Zr3TaAl2C2 (P-3m1)
functional: DFT (PBEsol)
average DOS within approximately ±0.4 eV of the Fermi level: 0.417 states/eV per atom

cinnabar (mercuric sulfide)
functional: vdW-DF3-opt1
elastic stiffness constant C33: 51.75 GPa
elastic stiffness constant C44: 19.25 GPa
Hill-averaged Poisson ratio: 0.260
measured: C33 = 50.92 GPa (α (cinnabar), single crystal, constant electric field), C44 = 21.4 GPa (cinnabar, single crystal)